Al3Fe2Si (Fd-3m) by HISS → density of states within about 0.4 eV of the Fermi energy 0.265 states/eV per atom
LaPtAs (P63/mmc), neutral B interstitial, 24-atom cell, from the pure elements by HSE06 (remark: doubtful: it includes the strain energy of another functional's geometry) → E_f 2.25 eV
At2Cd (R-3m), 2D sheet, number of layers: 2 by r2SCAN+D3(BJ) → ionisation energy 6.01 eV
HfSc2Zn6 (P6/mmm) by r²SCAN → unit-cell edge length a 7.457 Å, lattice constant c 3.147 Å, volumetric mass density 7.240 g/cc, average nearest-neighbour interatomic distance 2.634 Å, closest atom–atom distance 2.480 Å
SnYZn (P63/mmc) by mBEEF → density of states within about 0.4 eV of the Fermi energy 0.185 states/eV per atom
Sn2SiGeO8 (I-4m2) by HSE06 → unit-cell edge length a 6.508 Å, lattice constant c 6.202 Å, volumetric mass density 5.893 g/cc, average nearest-neighbour interatomic distance 1.748 Å, Sn–neighbour distance averaged over the 4 closest atoms 2.069 Å
Al4Co3Ir (P4/mmm) by PBEsol (remark: doubtful: the average over energy may be far from the value at the Fermi level itself, and can even change the other way) → density of states within about 0.4 eV of the Fermi energy 0.416 states/eV per atom
IrCuAl6 (P4/mmm), Co substituting for Cu, 1 in 4 by r²SCAN → substitutional energy -0.63 eV
Hf4IrRu3 (I4/mmm), (100)-oriented surface, film thickness 4.6 Å by HISS → density of states within about 0.2 eV of the Fermi energy 0.453 states/eV per atom
SZr (I41md), titanium dopant on a zirconium site, 1/18 substitution by r²SCAN → substitutional energy 0.63 eV
HfO4Ti (I41md) by r²SCAN → cell volume per atom 11.4 A^3/atom
Mg2RhZr (F-43m) by LDA (VWN) → density of states within about 0.4 eV of the Fermi energy 0.872 states/eV per atom